Simulation summary

Within HSEsol, Ca5Bi3 (P63/mcm) is found to have a density of states N(E) averaged over approximately EF ± 0.4 eV of 0.230 states/eV per atom.
Within r2SCAN, a two-dimensional crystal of Te5V is found to have a density of states N(E) averaged over approximately EF ± 0.4 eV of 0.304 states/eV per atom, a degree of spin polarisation around EF of 47.88 % and a largest atomic spin magnetic moment of 1.659 Bohr magnetons.